1. L10 TiGa: r²SCAN strongest Raman line efficiency 0 ×10⁻⁹ per cm per sr, total Raman efficiency 0 ×10⁻⁹ per cm per sr
2. Ca(N₂H₄)₂(BH₄)₂ in C2/m: r2SCAN+rVV10 isochoric specific heat at 298 K 1.68 J/(g K)